According to rev-vdW-DF2//r²SCAN+rVV10, the reaction N-H* + Ru(tmm)(CO)3 → N-Ru(CO)3(tmm·H)* (Ru(tmm)(CO)3 = tricarbonyl(trimethylenemethane)ruthenium) on aminated monoclinic HfO2(001), with 3.8 bridging NH2 and 3.8 bridging OH per nm² (1.06 nm² cell) (remark: r2SCAN+rVV10 missed its lab check on barriers; a lower, reacted state exists; the slab has a lower form) has an activation barrier from the adsorbed state of 1.59 eV.